First-principles data

r²SCAN run on KCoTe2 (space group R3m) finished: formation energy from the elements = -0.5 eV atom⁻¹